Crystal & Space group & System & Functional & Computed band gap [eV] \\
\hline
Sr$_{2}$ZnGa$_{2}$(010) & C2/m, no. 12 & 9.4 Å thick film & HSE06 & 0.0 \\